Calculated properties

With r2SCAN+rVV10, we obtain for SiO<sub>2</sub> (P-1, No. 2) (remark: with most of the surface rearranged) a weighted surface energy of the Wulff shape of 0.57 J/m², a Wulff area ratio A<sub>hkl</sub>/A<sub>total</sub> for the dominant form of 77 % and a degree of elongation of the equilibrium particle shape of 1.11. In the lab, SiO2 (amorphous) shows a mean surface energy of 0.26 J/m² (296 K, total surface energy, anhydrous, heat of solution).

With DFT-PBEsol, we obtain for NaNbO<sub>3</sub> (P-1, No. 2) (remark: with most of the surface rearranged) a weighted surface energy of the Wulff shape of 0.41 J/m², a Wulff area ratio A<sub>hkl</sub>/A<sub>total</sub> for the dominant form of 40 %, a Wulff shape flatness of 1.48, a degree of elongation of the equilibrium particle shape of 1.99, an equilibrium morphology sphericity of 0.81 and a formation energy at a particle size of 5 nm of -2.454 eV per atom.

With r2SCAN+rVV10, we obtain for Na<sub>2</sub>Sr<sub>3</sub>LaCuZn<sub>4</sub>Si<sub>5</sub> (R3m, No. 160) a weighted surface energy of the Wulff shape of 0.52 J/m², a Wulff area ratio A<sub>hkl</sub>/A<sub>total</sub> for the dominant form of 68 %, a Wulff shape flatness of 4.12, a degree of elongation of the equilibrium particle shape of 1, an equilibrium morphology sphericity of 0.66 and a formation energy at a particle size of 5 nm of -0.297 eV per atom.

With DFT (r2SCAN), we obtain for ZrTiCo2 (Fm-3m) a weighted surface energy of the Wulff shape of 2.11 J/m², a Wulff shape flatness of 1, a degree of elongation of the equilibrium particle shape of 1, an equilibrium morphology sphericity of 0.93 and a formation energy at a particle size of 5 nm of -0.069 eV per atom.

With r2SCAN+rVV10, we obtain for NaSr<sub>2</sub>La<sub>5</sub>Zn<sub>16</sub>Al<sub>8</sub> (P4/mmm, No. 123) a weighted surface energy of the Wulff shape of 0.67 J/m², a Wulff area ratio A<sub>hkl</sub>/A<sub>total</sub> for the dominant form of 61 %, a Wulff shape flatness of 3.37, a degree of elongation of the equilibrium particle shape of 1, an equilibrium morphology sphericity of 0.73 and a formation energy at a particle size of 5 nm of -0.249 eV per atom.

With r2SCAN+rVV10, we obtain for NaSrZr<sub>2</sub>Zn<sub>6</sub> (R3m, No. 160) a weighted surface energy of the Wulff shape of 0.61 J/m², a Wulff area ratio A<sub>hkl</sub>/A<sub>total</sub> for the dominant form of 68 %, a Wulff shape flatness of 4.3, a degree of elongation of the equilibrium particle shape of 1, an equilibrium morphology sphericity of 0.66 and a formation energy at a particle size of 5 nm of -0.095 eV per atom.

Calculations on LiTi16Ta5C14O9 (Cm) with DFT (r2SCAN) yield a weighted surface energy of the Wulff shape of 0.60 J/m², a Wulff area ratio A<sub>hkl</sub>/A<sub>total</sub> for the dominant form of 73 %, a Wulff shape flatness of 6.17, a degree of elongation of the equilibrium particle shape of 1, an equilibrium morphology sphericity of 0.53 and a formation energy at a particle size of 5 nm of -1.562 eV per atom.

Calculations on Hf6Zr4SnO21 (P-1) with DFT (r2SCAN) yield a weighted surface energy of the Wulff shape of 0.51 J/m², a Wulff area ratio A<sub>hkl</sub>/A<sub>total</sub> for the dominant form of 73 %, a Wulff shape flatness of 5.42, a degree of elongation of the equilibrium particle shape of 1.08, an equilibrium morphology sphericity of 0.57 and a formation energy at a particle size of 5 nm of -3.514 eV per atom.

Calculations on CsCo<sub>20</sub>Ge<sub>6</sub> (P-3m1, No. 164) with DFT (r2SCAN) yield a weighted surface energy of the Wulff shape of 1.08 J/m², a Wulff area ratio A<sub>hkl</sub>/A<sub>total</sub> for the dominant form of 70 %, a Wulff shape flatness of 1, a degree of elongation of the equilibrium particle shape of 1.73, an equilibrium morphology sphericity of 0.88 and a formation energy at a particle size of 5 nm of 0.175 eV per atom.

With DFT (r2SCAN), we obtain for hexagonal W₃TaNaS₈ (P6₃/mmc) (face: (0 0 1)) a weighted surface energy of the Wulff shape of 0.46 J/m², a Wulff area ratio A<sub>hkl</sub>/A<sub>total</sub> for the dominant form of 70 %, a Wulff shape flatness of 5.06, a degree of elongation of the equilibrium particle shape of 1, a formation energy at a particle size of 5 nm of -0.969 eV per atom and a contribution of {0001} to the surface area of the equilibrium crystal shape (ECS) of 70 %.

Calculations on Cs<sub>2</sub>Ir<sub>5</sub>O<sub>10</sub> (Amm2, No. 38) with DFT (r2SCAN) yield a weighted surface energy of the Wulff shape of 0.31 J/m², a Wulff area ratio A<sub>hkl</sub>/A<sub>total</sub> for the dominant form of 72 %, a Wulff shape flatness of 5.89, a degree of elongation of the equilibrium particle shape of 1.03, an equilibrium morphology sphericity of 0.58 and a formation energy at a particle size of 5 nm of -0.873 eV per atom.

Calculations on Zr<sub>2</sub>In<sub>2</sub>Si<sub>3</sub>Te (P2<sub>1</sub>/m, No. 11) with r2SCAN+rVV10 yield a weighted surface energy of the Wulff shape of 0.59 J/m², a Wulff area ratio A<sub>hkl</sub>/A<sub>total</sub> for the dominant form of 66 %, a Wulff shape flatness of 3.78, a degree of elongation of the equilibrium particle shape of 1.09, an equilibrium morphology sphericity of 0.68 and a formation energy at a particle size of 5 nm of -0.437 eV per atom.